Computed values

Calculations on BiSn6Au3Sb2 (#12) with WC (remark: doubtful: it includes the strain energy of another functional's geometry) yield an energy of mixing from AuSn2Sb and AuSn2Bi in the R-3m structure of 1.119 meV/atom.